Q: What does HSE06 give for Tl4HfTiO10 (P21/m)?
A: The formation energy is -1.61 eV per atom.

Task: estimate the r2SCAN result for TaCoAs (Pnma).
Answer: formation energy -0.38 eV per atom

Q: What does HSE06+D3 give for MgHgCdZnTe4 (I-4)?
A: The formation energy is -0.54 eV per atom.

Task: estimate the r2SCAN result for Be₄ThN₄ (Cmmm).
Answer: formation energy -1.33 eV per atom

Task: estimate the r2SCAN result for ordered Ba₂.₅Sr₀.₅MgSi₂O₈ (P3m1).
Answer: formation energy -3.23 eV per atom

Task: estimate the r2SCAN+rVV10 result for Sr3AlN3 (P21/c).
Answer: formation energy -0.98 eV per atom

Task: estimate the r2SCAN result for LaPbGe (Cmcm).
Answer: formation energy -0.69 eV per atom

Q: What does r2SCAN+U+rVV10 give for Tl₂Ti₅O₁₁ (C2/m)?
A: The formation energy is -2.88 eV per atom.

Task: estimate the r2SCAN+rVV10 result for Al2Te2S (Cc).
Answer: formation energy -0.74 eV per atom

Q: What does r2SCAN give for Mg₄ThN₄ (P2/c)?
A: The formation energy is -0.89 eV per atom.

Task: estimate the HSE06 result for Ca₁₂RhCu₁₁As₁₂ (P6̄2m).
Answer: formation energy -0.92 eV per atom

Task: estimate the r2SCAN+U+rVV10 result for La₃TiO₆ (Cmc2₁).
Answer: formation energy -3.59 eV per atom